compound, method, nearest H neighbor distance in the transition-state geometry of the most favorable hop [Å], "adatom height at the transition state of the easiest hop, relative to the clean surface's outermost atom [Å]", atoms-in-molecules (AIM) charge at the saddle point of the minimum-barrier hop [e], absolute Hirshfeld spin moment of the adatom at the saddle point of the easiest hop [μB]
single Y atom adsorbed on Ru(0001) with a monolayer of H in the fcc hollow sites, r2SCAN+rVV10, 2.09, 1.16, 1.58, 0.00